With PBEsol, we obtain for N-substituted m-phase Hf0.5Zr0.5O2 (P21/c) with an anion-site N fraction of 3.12% and a compensating O-vacancy fraction of 1.56% (polar-phase (001) in-plane lattice, ε_∥ = 0%, this phase in its lowest-energy epitaxial orientation, single quasirandom Hf16Zr16O61N2 supercell) (remark: not checked against measurements) an intermediate edge length of the pseudocubic cell of 5.239 angstrom.